DFT results

quartz-type germanium dioxide, P_{Ge}–V_{O}, C1-symmetric defect with net charge -1
functional: HSE06 at r²SCAN's lattice
bond length P-O (the shortest at the defect): 1.474 Å